DFT results

(110) facet of CuCl, reaction Cu* + Cl* + Htfac(g) → Cu(tfac)* + HCl(g) (tfac = trifluoroacetylacetonate) at a top Cu atom (originally bonded to 3 Cl), 1.60 nm² cell by ωB97M-V//r2SCAN+rVV10 (remark: not checked against measurements; the whole slab distorted, so it may not be the real surface) → reaction energy of the ligand uptake step 0.70 eV
titanium carbide (TiC) (Fm-3m), Sb dissolved, rich limits set by the pure elements or spontaneous vacancies, ignoring other compounds by r²SCAN (remark: not checked against measurements) → equilibrium E_a for interstitial diffusion from the ground-state site, Ti-rich 8.61 eV, equilibrium E_a for interstitial diffusion from the ground-state site, C-rich 9.41 eV
pristine Pt(111), ordered monolayer of the amine C18H39N (R-NH2 → RNH2*, R = octadecyl), 3.75 molecules per nm², 1 per cell by r2SCAN+rVV10 on rev-vdW-DF2 geometries (remark: this kind of calculation missed its lab check; such changes were mostly too negative) → work function shift ΔΦ on coating -3.20 eV
pristine Ta(110), surface Ta atom (bonded to 10 Ta, and to F of the adsorbate; level with the adsorbate-free surface's top heavy atom; one of 4 alike) beside reacted MoF6 (split into F4Mo (on Ta) and 2 × F (on Ta)), coverage 0.81 per nm² by r2SCAN ΔSCF on r2SCAN+rVV10 geometries (remark: its lab check passed, but had no case like this; other products may be lower) → E_B(Ta 4f7/2) (E_F = 0, calibrated to one experimental line) 22.10 eV, Ta 4f7/2 binding energy shift relative to the substrate peak 0.53 eV, initial-state term of ΔE_B(Ta 4f7/2) relative to the substrate line 0.66 eV, final-state term of ΔE_B(Ta 4f7/2) relative to the substrate peak -0.13 eV
pristine Rh(111), ordered monolayer of the amine C8H19N (R-NH2 → RNH2*, R = octyl) by rev-vdW-DF2 (remark: not checked against measurements; a small difference, which magnifies errors) → incremental reaction energy per added molecule (4.02 → 4.60 nm⁻², negative if exothermic) -0.7 eV, incremental reaction energy per added molecule (4.60 → 5.36 nm⁻², negative if exothermic) -1.2 eV
bare monoclinic ZrO2(-111), O atom (in C9H21O3Ti; bonded to C and Ti, and to Zr of the surface; one of 2 alike) of reacted Ti(OiPr)4 (split into C9H21O3Ti (on O and Zr) and C3H7O (on Zr)), coverage 0.56 per nm² by r2SCAN on r2SCAN+rVV10 geometries (remark: other products may be lower) → Bader charge on O in the ground state -1.20 e, O Bader charge (core-hole state, incl. hole charge) -0.73 e, increase in the adsorbate's Bader electron population with the core hole (an overestimate of the charge transfer) 0.25
unpassivated clean GaAs(110) surface, reaction Ga(CH3)3(g) → Ga(CH3)2* + CH3* (dissociative adsorption; Ga(CH3)2 goes to the As atom and CH3 to the In atom) at two bonded surface atoms (bare In and bare As), 1.35 nm² cell by RPBE//r2SCAN+rVV10 (remark: not checked against measurements) → reaction energy ΔE, separated reactants → product 0.09 eV
monoclinic HfO2 (P21/c), Os on Hf's site, charge +3, spin 1/2, about C1 symmetry, nucleus: Os with 7 O at 1.83 to 2.16 Å, part of the defect and with the most spin by r2SCAN on HSE06 geometries → spin-up minus spin-down electron count in the atom's Voronoi cell 0.625 electrons
Al_2 cluster on a 1T-SnS2 monolayer, unreacted with the surface by rev-vdW-DF2 (remark: the same calculation in r2SCAN+rVV10 missed its lab check; rests on an intact structure that is metastable against reacting with the surface) → relative energy of the upright or heaped isomer with respect to the flat-lying isomer 0.71 eV
aqueous OH⁻ etching of the Si–Si bond in SiF3-SiH2PH2, a cluster model of P-doped Si, 3 further explicit waters, etchant at 1 mol/L, associative path by LC-ωPBE-D3(BJ)/SMD//B3LYP-D4 (remark: this method missed its lab check; no saddle was found, so a constrained structure stands in for it) → free energy of TS1 (Si–O formation with H transfer) relative to the isolated reactants at 25 °C 44.2 kJ/mol
gas-phase protolysis transition state [SnCl4···(CH3)3CNH2]‡ leading to Sn((CH3)3CNH)Cl3 + HCl, singlet path by ωB97X-D3(BJ) → forming H–Cl bond length 1.47 Å, Mayer bond order of the forming H-Cl bond 0.68
low quartz (silica), zirconium–hydrogen defect pair (Zr_Si–H_i), net spin 0 μB at charge +1 and 1 μB at charge 0 by HSE (remark: one charge is never the lowest (negative U); from an extrapolated curve; such barriers missed their lab check, and real ones can be far lower) → classical electron trapping barrier from configuration-coordinate potential energy curves, defect charge +1 before capture 0.14 eV